First-principles data

Q: What does r2SCAN give for orthorhombic ordered CdSe₀.₂₅Te₀.₇₅ (Cmmm, no. 65)?
A: The cell volume per atom is 26.9 Å3/atom.